Simulation summary

## Ba3GaS4Cl (Pnma), gap: HSE06, wavelength: 193, period: 100, width: 30, height: 150
an index that was given by hand results
remark: with an index that was given by hand
wire-grid transmittance at 193 nm: 28 %
film's refractive index n at 193 nm: 2.21
film's extinction coefficient k at 193 nm: 1.16